Simulation summary

Task: estimate the PBEsol result for GaMo₂ (space group I4/mmm, No. 139).
Answer: intrinsic resistivity at 300 K 53.5 μΩ·cm

Q: What does r2SCAN give for NiIrW₂ (space group Pmm2, No. 25)?
A: The intrinsic resistivity at 300 K is 16.8 μΩ·cm.

Q: What does PBEsol give for Sc₄C₂SbTe (space group P6̄m2, No. 187)?
A: The intrinsic resistivity at 300 K is 30.0 μΩ·cm.

Q: What does r2SCAN give for ZnAgYLa (space group F4̄3m, No. 216)?
A: The intrinsic resistivity at 300 K is 47.9 μΩ·cm.

Task: estimate the r2SCAN result for TaNb2MoP4 (space group P3m1).
Answer: intrinsic resistivity at 300 K 28.8 μΩ·cm

Q: What does PBEsol give for TiHfMoSi6 (space group P2)?
A: The intrinsic resistivity at 300 K is 17.7 μΩ·cm.

Q: What does r2SCAN give for Ta5VCN2 (space group P3m1)?
A: The intrinsic resistivity at 300 K is 42.0 μΩ·cm.

Q: What does r2SCAN give for In₂Pd₄YCa (space group P6̄m2, No. 187)?
A: The intrinsic resistivity at 300 K is 13.5 μΩ·cm.

Q: What does PBEsol give for Ga₃ZnLa (space group I4mm, No. 107)?
A: The intrinsic resistivity at 300 K is 21.4 μΩ·cm.

Q: What does PBEsol give for CaPdNiP2 (space group I-4m2)?
A: The intrinsic resistivity at 300 K is 16.7 μΩ·cm.

Q: What does r2SCAN give for Zn₄NiLa (space group P6̄m2, No. 187)?
A: The intrinsic resistivity at 300 K is 35.0 μΩ·cm.

Q: What does PBEsol give for Ta2Pt (space group I4/mcm)?
A: The intrinsic resistivity at 300 K is 39.5 μΩ·cm.

Q: What does r2SCAN give for AlCu₄W (space group Cmmm, No. 65)?
A: The intrinsic resistivity at 300 K is 27.2 μΩ·cm.

Task: estimate the r2SCAN result for MgNi2In (space group P63/mmc).
Answer: intrinsic resistivity at 300 K 11.7 μΩ·cm

Q: What does PBEsol give for Ta₃CN₂ (space group Ima2, No. 46)?
A: The intrinsic resistivity at 300 K is 28.6 μΩ·cm.

Task: estimate the PBEsol result for Nb₂TaC₃ (space group P6̄m2, No. 187) (remark: doubtful).
Answer: intrinsic resistivity at 300 K 85.6 μΩ·cm

Task: estimate the r2SCAN result for CuZr₄ (space group I4/mmm, No. 139).
Answer: intrinsic resistivity at 300 K 55.9 μΩ·cm

Task: estimate the r2SCAN result for YPdAlSi2 (space group I-4m2).
Answer: intrinsic resistivity at 300 K 43.7 μΩ·cm

Task: estimate the r2SCAN result for VNb₂Ti₂N₅ (space group P3m1, No. 156).
Answer: intrinsic resistivity at 300 K 67.3 μΩ·cm

Task: estimate the r2SCAN result for ZnWTi₂ (space group Fm3̄m, No. 225).
Answer: intrinsic resistivity at 300 K 33.3 μΩ·cm

Task: estimate the PBEsol result for Mo₂TiTa (space group C2/m, No. 12) (same cell size and shape as TaWMo₂).
Answer: intrinsic resistivity at 300 K 15.4 μΩ·cm

Q: What does PBEsol give for InRh₃ (space group P6₃/mmc, No. 194)?
A: The intrinsic resistivity at 300 K is 17.4 μΩ·cm.

Task: estimate the PBEsol result for InMoTiC (space group P6̄m2, No. 187).
Answer: intrinsic resistivity at 300 K 37.8 μΩ·cm

Q: What does r2SCAN give for Al₅Nb (space group R3̄c, No. 167)?
A: The intrinsic resistivity at 300 K is 13.8 μΩ·cm.